DFT results

[DFT (r2SCAN)] AlLuF6 in Fm-3m, no. 225: heat of formation = -4.10 eV atom⁻¹